{"compound": "AsBiLaY", "space_group": "R3m, no. 160", "method": "r2SCAN+rVV10", "shear modulus G [GPa]": 39.3, "elastic modulus (E) [GPa]": 98.3, "Poisson coefficient": 0.25, "mass per unit volume [g/cc]": 7.06, "K [GPa]": 65.9, "universal anisotropy index A^U": 1.1}
{"compound": "AgCuO4Ru", "space_group": "Imma, no. 74", "method": "r2SCAN", "shear modulus G [GPa]": 29.0, "elastic modulus (E) [GPa]": 81.0, "Poisson coefficient": 0.40, "mass per unit volume [g/cc]": 6.60, "K [GPa]": 127, "universal anisotropy index A^U": 3.3}
{"compound": "Bi3InZr5", "space_group": "P63/mcm, no. 193", "method": "r2SCAN", "shear modulus G [GPa]": 56.0, "elastic modulus (E) [GPa]": 142, "Poisson coefficient": 0.27, "mass per unit volume [g/cc]": 9.56, "K [GPa]": 103, "universal anisotropy index A^U": 0.17}
{"compound": "Cu2AlS3", "space_group": "Cc", "method": "r2SCAN", "shear modulus G [GPa]": 30.1, "elastic modulus (E) [GPa]": 80.9, "Poisson coefficient": 0.34, "mass per unit volume [g/cc]": 3.83, "K [GPa]": 86.5, "universal anisotropy index A^U": 1.1}
{"compound": "N3WY", "space_group": "C2/c, no. 15", "method": "r2SCAN", "shear modulus G [GPa]": 47.5, "elastic modulus (E) [GPa]": 117, "Poisson coefficient": 0.23, "mass per unit volume [g/cc]": 6.90, "K [GPa]": 57.6, "universal anisotropy index A^U": 1.4}
{"compound": "N2OZr2", "space_group": "P1, no. 1", "method": "r2SCAN", "shear modulus G [GPa]": 99.3, "elastic modulus (E) [GPa]": 258, "Poisson coefficient": 0.30, "mass per unit volume [g/cc]": 5.76, "K [GPa]": 212, "universal anisotropy index A^U": 0.03}
{"compound": "MgS12Ti6", "space_group": "C2/m, no. 12", "method": "r2SCAN", "shear modulus G [GPa]": 31.8, "elastic modulus (E) [GPa]": 78.0, "Poisson coefficient": 0.22, "mass per unit volume [g/cc]": 3.11, "K [GPa]": 40.4, "universal anisotropy index A^U": 2.3}
{"compound": "GaMnSe3", "space_group": "Cmc21, no. 36", "method": "r2SCAN+rVV10", "shear modulus G [GPa]": 18.7, "elastic modulus (E) [GPa]": 48.0, "Poisson coefficient": 0.29, "mass per unit volume [g/cc]": 5.26, "K [GPa]": 32.1, "universal anisotropy index A^U": 2.5}
{"compound": "Ag2ZnSiO4", "space_group": "I-4", "method": "r2SCAN", "shear modulus G [GPa]": 15.0, "elastic modulus (E) [GPa]": 43.1, "Poisson coefficient": 0.44, "mass per unit volume [g/cc]": 6.00, "K [GPa]": 116, "universal anisotropy index A^U": 0.86}
{"compound": "octachlorotrisilane", "space_group": "F-43c, no. 219", "method": "r2SCAN+rVV10", "shear modulus G [GPa]": 5.7, "elastic modulus (E) [GPa]": 14.1, "Poisson coefficient": 0.23, "mass per unit volume [g/cc]": 2.00, "K [GPa]": 8.8, "universal anisotropy index A^U": 0.08}
{"compound": "C6H3O3NI2", "space_group": "P-1, no. 2", "method": "r2SCAN+rVV10", "shear modulus G [GPa]": 7.7, "elastic modulus (E) [GPa]": 19.6, "Poisson coefficient": 0.27, "mass per unit volume [g/cc]": 3.08, "K [GPa]": 12.1, "universal anisotropy index A^U": 7.0}
{"compound": "AuFe2Pt9", "space_group": "P4/mmm, no. 123", "method": "r2SCAN", "shear modulus G [GPa]": 73.0, "elastic modulus (E) [GPa]": 199, "Poisson coefficient": 0.36, "mass per unit volume [g/cc]": 19, "K [GPa]": 241, "universal anisotropy index A^U": 0.38}
{"compound": "BaCaGa2Si2", "space_group": "P63/mmc", "method": "r2SCAN", "shear modulus G [GPa]": 44.2, "elastic modulus (E) [GPa]": 105, "Poisson coefficient": 0.19, "mass per unit volume [g/cc]": 4.29, "K [GPa]": 53.4, "universal anisotropy index A^U": 0.28}
{"compound": "Ni3PtY4", "space_group": "Pm, no. 6", "method": "r2SCAN", "shear modulus G [GPa]": 22.8, "elastic modulus (E) [GPa]": 62.9, "Poisson coefficient": 0.38, "mass per unit volume [g/cc]": 7.30, "K [GPa]": 84.7, "universal anisotropy index A^U": 1.8}
{"compound": "BaCuInSe3", "space_group": "Cmcm, no. 63", "method": "r2SCAN+rVV10", "shear modulus G [GPa]": 23.1, "elastic modulus (E) [GPa]": 60.4, "Poisson coefficient": 0.31, "mass per unit volume [g/cc]": 6.23, "K [GPa]": 51.6, "universal anisotropy index A^U": 0.42}
{"compound": "Ac3NpP2N8", "space_group": "P-3m1", "method": "r2SCAN", "shear modulus G [GPa]": 40.5, "elastic modulus (E) [GPa]": 112, "Poisson coefficient": 0.38, "mass per unit volume [g/cc]": 8.82, "K [GPa]": 152, "universal anisotropy index A^U": 5.0}
{"compound": "AlPtTa6", "space_group": "Pm-3, no. 200", "method": "r2SCAN", "shear modulus G [GPa]": 106, "elastic modulus (E) [GPa]": 274, "Poisson coefficient": 0.29, "mass per unit volume [g/cc]": 15.7, "K [GPa]": 216, "universal anisotropy index A^U": 0.28}
{"compound": "Ba3CaS4", "space_group": "Cmmm, no. 65", "method": "r2SCAN+rVV10", "shear modulus G [GPa]": 28.7, "elastic modulus (E) [GPa]": 72.0, "Poisson coefficient": 0.26, "mass per unit volume [g/cc]": 3.99, "K [GPa]": 49.4, "universal anisotropy index A^U": 0.77}
{"compound": "AuAs3Te4", "space_group": "I4/mmm", "method": "r2SCAN+rVV10", "shear modulus G [GPa]": 27.7, "elastic modulus (E) [GPa]": 73.9, "Poisson coefficient": 0.33, "mass per unit volume [g/cc]": 7.83, "K [GPa]": 74.5, "universal anisotropy index A^U": 1.9}
{"compound": "Ca2Ir4InGe3", "space_group": "P-4m2", "method": "r2SCAN", "shear modulus G [GPa]": 43.6, "elastic modulus (E) [GPa]": 119, "Poisson coefficient": 0.36, "mass per unit volume [g/cc]": 10.5, "K [GPa]": 141, "universal anisotropy index A^U": 0.23}
{"compound": "Al2Cu4Pd", "space_group": "I4/mmm, no. 139", "method": "r2SCAN", "shear modulus G [GPa]": 47.1, "elastic modulus (E) [GPa]": 128, "Poisson coefficient": 0.36, "mass per unit volume [g/cc]": 7.78, "K [GPa]": 158, "universal anisotropy index A^U": 7.9}
{"compound": "GeSbTe3", "space_group": "R-3", "method": "r2SCAN+rVV10", "shear modulus G [GPa]": 14.5, "elastic modulus (E) [GPa]": 36.6, "Poisson coefficient": 0.26, "mass per unit volume [g/cc]": 5.86, "K [GPa]": 22.7, "universal anisotropy index A^U": 1.9}
{"compound": "CFe3Sc", "space_group": "Pm-3m, no. 221", "method": "r2SCAN", "shear modulus G [GPa]": 65.4, "elastic modulus (E) [GPa]": 164, "Poisson coefficient": 0.25, "mass per unit volume [g/cc]": 6.21, "K [GPa]": 110, "universal anisotropy index A^U": 0.62}
{"compound": "Mn3O16P4Ti", "space_group": "Pm, no. 6", "method": "r2SCAN+U", "shear modulus G [GPa]": 40.4, "elastic modulus (E) [GPa]": 94.3, "Poisson coefficient": 0.17, "mass per unit volume [g/cc]": 3.46, "K [GPa]": 46.6, "universal anisotropy index A^U": 1.1}